DFT results

the reaction RhCp(CO)2* → RhCp(CO)* + CO* on Rh(211) precovered with 11.2 H per nm², 1.78 nm² cell by harmonic transition-state theory on rev-vdW-DF2 (remark: this method missed its lab check on clean surfaces' barriers; may be too fast, as any rise to the separated fragments isn't counted) → common logarithm of the reaction probability per surface collision from the gas phase at 300 °C, layer blocking not included 0.0
reaction Sc(Me-amd)Cp2* → Sc(Me-amd)(Cp)* + (Cp)* on Al/Sc-terminated Al3Sc(111) precovered with 2.5 CH3CH(CH2)CH3 per nm², 2.03 nm² cell, Me-amd: N,N'-dimethylacetamidinate by harmonic transition-state theory on r2SCAN+rVV10//rev-vdW-DF2 (remark: the same calculation in rev-vdW-DF2 missed its lab check on clean surfaces' barriers; the barrier may be far too high, as the path may not begin at the reactant's lowest pose; the barrier may be far too high, as the top wasn't joined to the reactant; any barrier to entering the layer is left out; no saddle, as the path falls straight to the products; may be too fast, as any rise to the separated fragments isn't counted) → common logarithm of the reaction probability per surface collision from the gas phase at 300 °C, layer blocking not included -7.6
reaction Mo(CH2CHCH2)Cp(CO)2* → Mo(CH2CHCH2)Cp(CO)* + CO* on Mo(110) precovered with 9.1 CO per nm², 1.75 nm² of surface per periodic cell by harmonic transition-state theory on RPBE//rev-vdW-DF2 (remark: any barrier to entering the layer is left out; may be too fast, as any rise to the separated fragments isn't counted) → common logarithm of the reaction probability per surface collision from the gas phase at 300 °C, layer blocking not included -34.3
Co(CO)4* dissociation to Co(CO)3* and CO* on Co–Si-terminated CoSi(100) with an adlayer of 20.5 Co atoms nm⁻², 1.17 nm² of surface per periodic cell by harmonic transition-state theory on optB88-vdW//rev-vdW-DF2 (remark: the same calculation in rev-vdW-DF2 missed its lab check on clean surfaces' barriers; may be too fast, as any rise to the separated fragments isn't counted) → log10 of the reaction probability per gas-surface collision at 300 °C 0.0
reaction Al(CH3)2Cl* → Al(CH3)2* + Cl* on Al-terminated γ-TiAl(110) precovered with 7.3 Br per nm², 1.37 nm² of surface per periodic cell by harmonic transition-state theory on optB88-vdW//rev-vdW-DF2 (remark: the same calculation in rev-vdW-DF2 missed its lab check on clean surfaces' barriers; the layer has a lower arrangement that the search missed; the surface itself rearranges; may include a further rebuilding of the surface; any barrier to entering the layer is left out; may be too fast, as any rise to the separated fragments isn't counted) → common logarithm of the reaction probability per surface collision from the gas phase at 300 °C, layer blocking not included -0.1
CH3CH(CH3)OH* dissociating to CH3C(CH3)OH* + H* on Ru(0001) at 1.9 chd/nm², 1.59 nm² cell, chd: 1,3-cyclohexadiene by harmonic transition-state theory on r2SCAN+rVV10//rev-vdW-DF2 (remark: the same calculation in rev-vdW-DF2 missed its lab check on clean surfaces' barriers; any barrier to entering the layer is left out; may be too fast, as any rise to the separated fragments isn't counted) → common logarithm of the reaction probability per surface collision from the gas phase at 300 °C, layer blocking not included -3.1
reaction AlH3(N(CH3)3)* → AlH3* + N(CH3)3* on Al/Ir-terminated IrAl(110) precovered with 6.8 Cl per nm², 1.02 nm² of surface per periodic cell by harmonic transition-state theory on RPBE//rev-vdW-DF2 (remark: any barrier to entering the layer is left out; may be too fast, as any rise to the separated fragments isn't counted) → common logarithm of the reaction probability per surface collision from the gas phase at 300 °C, layer blocking not included 0.0
reaction Si3H8* → SiH3SiH2* + SiH3* on Si-terminated Mo3Si(110) precovered with 3.0 CO per nm², 1.35 nm² of surface per periodic cell by harmonic transition-state theory on optB88-vdW//rev-vdW-DF2 (remark: the same calculation in rev-vdW-DF2 missed its lab check on clean surfaces' barriers) → common logarithm of the reaction probability per surface collision from the gas phase at 300 °C, layer blocking not included 0.0
SiHCl3(ads) → SiCl3(ads) + H(ads) on C54 TiSi2(111) (Si termination, C6H6 precoverage 1.7 nm⁻²), 1.82 nm² of surface per periodic cell by harmonic transition-state theory on rev-vdW-DF2 (remark: this method missed its lab check on clean surfaces' barriers; any barrier to entering the layer is left out; no saddle, as the path falls straight to the products; may be too fast, as any rise to the separated fragments isn't counted) → common logarithm of the reaction probability per surface collision from the gas phase at 300 °C, layer blocking not included -0.1
Si3H8* → SiH3SiH2SiH2* + H* on the Si-terminated tetragonal MoSi2(112) surface with 9.7 CO/nm² preadsorbed, 1.24 nm² of surface per periodic cell by harmonic transition-state theory on r2SCAN+rVV10//rev-vdW-DF2 (remark: the same calculation in rev-vdW-DF2 missed its lab check on clean surfaces' barriers; the layer has a lower arrangement that the search missed; the surface itself rearranges; counts from the reactant's rearranged layer; the top may be too high, as its layer is in a higher form than the reactant's; may include a further rebuilding of the surface; any barrier to entering the layer is left out) → common logarithm of the reaction probability per surface collision from the gas phase at 300 °C, layer blocking not included -17.1
reaction CoCp(CO)2* → CoCp(CO)* + CO* on Si-terminated CoSi2(111) precovered with 3.4 (Cp) per nm², 1.49 nm² of surface per periodic cell by harmonic transition-state theory on RPBE//rev-vdW-DF2 (remark: the barrier may be far too high, as the path may not begin at the reactant's lowest pose; the layer rearranges into a higher form than its reference, and a lower one may exist; the search may have missed a lower arrangement of the layer; may be too fast, as any rise to the separated fragments isn't counted) → common logarithm of the reaction probability per surface collision from the gas phase at 300 °C, layer blocking not included -33.0
splitting of surface-bound CH3OH into surface-bound CH2OH and one hydrogen adatom on iridium (111) precovered with methylcyclopentadienyl at an areal density of 1.9 nm⁻², 1.61 nm² of surface per periodic cell by harmonic transition-state theory on optB88-vdW//rev-vdW-DF2 (remark: the same calculation in rev-vdW-DF2 missed its lab check on clean surfaces' barriers; any barrier to entering the layer is left out) → common logarithm of the reaction probability per surface collision from the gas phase at 300 °C, layer blocking not included -5.2
reaction Si3H8* → SiH3SiH2* + SiH3* on Si-terminated NbSi2(10-12) precovered with 7.8 CH3 per nm², 1.53 nm² of surface per periodic cell by harmonic transition-state theory on optB88-vdW//rev-vdW-DF2 (remark: the same calculation in rev-vdW-DF2 missed its lab check on clean surfaces' barriers; the saddle has no imaginary mode on a rigid slab; the surface itself rearranges; the layer rearranges into a higher form than its reference, and a lower one may exist; may include a further rebuilding of the surface; further bonds break past the saddle) → common logarithm of the reaction probability per surface collision from the gas phase at 300 °C, layer blocking not included -14.0
SiH3N(CH3)2_ad → N(CH3)2_ad + SiH3_ad on Cl-precovered NiSi2(111) (Si-term., 8.7 Cl_ad/nm²), 1.15 nm² of surface per periodic cell by harmonic transition-state theory on RPBE//rev-vdW-DF2 (remark: the surface itself rearranges; may be too fast, as any rise to the separated fragments isn't counted) → common logarithm of the reaction probability per surface collision from the gas phase at 300 °C, layer blocking not included -49.2
the reaction Al(N(CH3)2)3* → Al(N(CH3)2)2* + N(CH3)2* on Al-terminated RuAl(100) precovered with 1.9 dmbd per nm², 1.61 nm² cell, dmbd: 2,3-dimethylbutadiene by harmonic transition-state theory on RPBE//rev-vdW-DF2 (remark: the layer rearranges into a higher form than its reference, and a lower one may exist; may be too fast, as any rise to the separated fragments isn't counted) → common logarithm of the reaction probability per surface collision from the gas phase at 300 °C, layer blocking not included -41.0
reaction Si2H6* → 2 SiH3* on Ni/Si-terminated NiSi(111) precovered with 1.3 iPr-amd per nm², 1.54 nm² cell, iPr-amd: N,N'-diisopropylacetamidinate by harmonic transition-state theory on rev-vdW-DF2 (remark: this method missed its lab check on clean surfaces' barriers; any barrier to entering the layer is left out) → common logarithm of the reaction probability per surface collision from the gas phase at 300 °C, layer blocking not included -5.4
reaction HCl* → Cl* + H* on Al-terminated Al3Ta(110) precovered with 8.6 Cl per nm², 1.4 nm² of surface per periodic cell by harmonic transition-state theory on optB88-vdW//rev-vdW-DF2 (remark: the same calculation in rev-vdW-DF2 missed its lab check on clean surfaces' barriers; the layer has a lower arrangement that the search missed; the surface itself rearranges; may include a further rebuilding of the surface) → common logarithm of the reaction probability per surface collision from the gas phase at 300 °C, layer blocking not included -6.3
the reaction Co(CO)3(NO)* → Co(CO)3* + NO* on Al/Co-terminated CoAl(110) precovered with 4.4 CH3 per nm², 0.91 nm² cell by harmonic transition-state theory on rev-vdW-DF2 (remark: this method missed its lab check on clean surfaces' barriers; the barrier may be too high, as the path starts above the reactants' lowest state; the saddle has no imaginary mode on a rigid slab; the layer rearranges into a higher form than its reference, and a lower one may exist; may be too fast, as any rise to the separated fragments isn't counted) → common logarithm of the reaction probability per surface collision from the gas phase at 300 °C, layer blocking not included 0.0
reaction NiCp(NO)* → Ni(Cp)* + NO* on Al/Ni-terminated NiAl(110) precovered with 22.4 Ni per nm², 0.94 nm² of surface per periodic cell by harmonic transition-state theory on r2SCAN+rVV10//rev-vdW-DF2 (remark: the same calculation in rev-vdW-DF2 missed its lab check on clean surfaces' barriers; the surface itself rearranges; may include the slab's own magnetism; the layer rearranges into a higher form than its reference, and a lower one may exist; may be too fast, as any rise to the separated fragments isn't counted) → log10 of the reaction probability per gas-surface collision at 300 °C 0.0
reaction AlH3(N(CH3)3)* → AlH3* + N(CH3)3* on Al-terminated Al3Ti(110) precovered with 10.0 Cl per nm², 1.4 nm² of surface per periodic cell by harmonic transition-state theory on rev-vdW-DF2 (remark: this method missed its lab check on clean surfaces' barriers; the layer has a lower arrangement that the search missed; the barrier may be too high, as the path starts above the reactants' lowest state; the saddle has no imaginary mode on a rigid slab; the surface itself rearranges; the layer rearranges into a higher form than its reference, and a lower one may exist; may include a further rebuilding of the surface; may be too fast, as any rise to the separated fragments isn't counted) → common logarithm of the reaction probability per surface collision from the gas phase at 300 °C, layer blocking not included -11.0
reaction HI* → H* + I* on Ni-terminated δ-Ni2Si(100) (axes b < a < c) precovered with 6.7 I per nm², 1.05 nm² of surface per periodic cell by harmonic transition-state theory on rev-vdW-DF2 (remark: this method missed its lab check on clean surfaces' barriers; the barrier may be too high, as the path starts above the reactants' lowest state; any barrier to entering the layer is left out; the saddle is mainly another motion than the bond's breaking) → common logarithm of the reaction probability per surface collision from the gas phase at 300 °C, layer blocking not included -0.3
H elimination from adsorbed SiH3CH3 to adsorbed SiH2CH3 on Si-terminated RhSi(011) (MnP-type, lattice axes b < a < c) carrying 10.1 F/nm², 1.58 nm² of surface per periodic cell by harmonic transition-state theory on rev-vdW-DF2 (remark: this method missed its lab check on clean surfaces' barriers; the layer has a lower arrangement that the search missed; the surface itself rearranges; counts from the reactant's rearranged layer; may include a further rebuilding of the surface; the barrier may be too low, as DFT didn't follow the whole path; any barrier to entering the layer is left out) → common logarithm of the reaction probability per surface collision from the gas phase at 300 °C, layer blocking not included 0.0